Computed values

## rhombohedral SrPbO3 [R-3c]
PBEsol results
electron band mass: 0.50 m0